crystal & case & functional & remark & initial-state contribution to the O 1s binding energy shift from the average over O atoms in the defect-free film [eV] & ΔE$_B$(O 1s, initial state) with respect to the same site in the defect-free cell [eV] \\
\hline
amorphous In-Ga-Zn oxide (In:Ga:Zn = 3:2:1) & O atom (bonded to 2 In and 1 Ga; 3.34 Å from the defect) at interstitial H (charge -1; as H on metal; nearest metals Zn at 1.7 Å, In at 2.0 Å, Ga at 3.0 Å, In at 3.3 Å and Zn at 3.4 Å) & r²SCAN & not checked against measurements; a learned potential made the glass; usually not the lowest form at this charge; includes a lasting rearrangement of the glass; without the cell's charged background, about 0.2 eV higher per unit of positive charge; with the core hole its sign may differ & 0.24 & 0.11 \\